ScTi2S4 in C2/m by r2SCAN meta-GGA -> largest sphere-integrated spin magnetisation 0.48 Bohr magnetons
Fe6Ge2P in P-62m by r2SCAN meta-GGA -> 400–700 nm absorption cross section per volume of a sphere in water in the small-particle limit 16 μm²/μm³, 700–1350 nm absorption cross section per volume of a sphere in water in the small-particle limit 3.8 μm²/μm³
KLiSO4 in P31c by r²SCAN shifted to the HSE06 gap -> static refractive index n(0) 1.51, ε_∞ 2.27, index of refraction n for 589 nm light 1.52, static electronic birefringence 0.000, optical anisotropy Δn (589 nm) 0.000, Abbe's number 87 [experiment: KLiSO4 (II, P63): size of the birefringence 0.0006 (at 546.1 nm); KLiSO4 (P63): refractive index 1.474 (single crystal, greatest principal value, 298 K)]
TlAgPuBr5 in C2/c by r²SCAN+U -> Tl-site V_zz 12.2 ×10²¹ V/m², EFG asymmetry (Tl) 0.82, Ag-site V_zz -2.82 ×10²¹ V/m², EFG asymmetry (Ag) 0.70
Ni2ZnGe in P4/mmm by r2SCAN meta-GGA -> interband part of Im ε(ω) at a photon energy of 0.5 eV 26, interband part of Im ε(ω) at a photon energy of 0.75 eV 15, interband part of Im ε(ω) at a photon energy of 1 eV 9.1, interband part of Im ε(ω) at a photon energy of 1.25 eV 11, interband part of Im ε(ω) at a photon energy of 1.5 eV 16, interband part of Im ε(ω) at a photon energy of 2 eV 10
ZrPdPt2 in P4/mmm by r2SCAN meta-GGA -> 450 nm reflectance 63 %, 550 nm reflectance 61 %, 633 nm reflectance 62 %, 650 nm reflectance 62 %
WCr in Imma by r2SCAN meta-GGA -> W-site V_zz 6.31 ×10²¹ V/m², EFG asymmetry (W) 0.02, Cr-site V_zz -1.29 ×10²¹ V/m², EFG asymmetry (Cr) 0.06, Cr quadrupolar coupling constant C_Q (absolute value) 4.68 MHz, highest Cr NQR frequency 2.34 MHz
Mg2In6Sn in P-1 by r2SCAN meta-GGA -> density of states at the Fermi level with spin-orbit coupling 0.40 per eV per atom
CuAu4ZnAl2 in R-3m by r2SCAN meta-GGA -> second-order elastic constant C11 211 GPa, second-order elastic constant C12 125 GPa, second-order elastic constant C13 105 GPa, second-order elastic constant C33 223 GPa, second-order elastic constant C44 25.4 GPa, second-order elastic constant C14 -26.1 GPa
Rh2PdZn3 in P4/mmm by r2SCAN meta-GGA -> atomic volume 13.5 Å3/atom
Y3Ru2 in I4/mmm by r²SCAN+rVV10 -> plasma frequency 4.39 eV, root mean square (RMS) electron velocity on the Fermi surface 6.12 ×10⁵ m/s, product of resistivity and mean free path 16.1 ×10⁻¹⁶ Ω m², plasma frequency along the direction where it is lowest 4.08 eV, maximum plasma frequency 4.95 eV, ρλ product along the best axis 13.2 ×10⁻¹⁶ Ω m²
KTcCl3 in C2/c by r²SCAN+SOC -> magnitude of the valence-band spin splitting 0.00 meV, valence-band spin-splitting coefficient α 0.00 eV Å, conduction band spin-splitting energy 0.00 meV, SOC-induced spin-splitting parameter α (conduction band) 0.00 eV Å